| formula | symmetry | functional | remark | formation energy [eV per atom] |
|---|---|---|---|---|
| CaPbC₄N₄S₄ | C2, #5 | rev-vdW-DF2 | doubtful: it includes the strain energy of another functional's geometry | -0.25 |
| Ga₂Al₂BSb₅ | R3m, #160 | r2SCAN-L | - | -0.03 |
| Zn₅STe₄ | I4̄, #82 | DFT (r2SCAN) | - | -0.63 |
| CaPtGaAl₂ | I4mm, #107 | vdW-DF | - | -0.81 |
| Ti₂TaMoNb₂C₆ | C2, #5 | PET-OMat-S (machine-learned potential) | - | -0.61 |
| MoNi2Al | P4/mmm | RPA@r2SCAN | - | -0.26 |
| La2GaTe | P4/mmm | TM | - | -1.03 |
| Nb₅Pt | C2/m, #12 | MS-PBEl | - | -0.28 |
| MnAl2S2Se2 | P1 | DFT (PBEsol) | - | -0.80 |
| Ta4CoSi | I422 | DFT (r2SCAN) | - | -0.43 |
| VTe₂ | P6₃mc, #186 | DFT (LDA) | doubtful: it includes the strain energy of another functional's geometry | -0.22 |
| SnCdSeTe | P63mc | DFT (LDA) | - | -0.20 |
| Cd₅HgSe₃Te₃ | P3m1, #156 | PET-MAD-S 1.6+D3(BJ) (machine-learned potential) | - | -0.56 |
| NaIrS₂ | R3m, #160 | DFT (r2SCAN) | - | -0.84 |
| Sn₃Si₇ | R3m, #160 | DFT (PBEsol) | - | 0.13 |
| MgYAg2Si2 | P-3m1 | vdW-DF-C09 | doubtful: it includes the strain energy of another functional's geometry | -0.38 |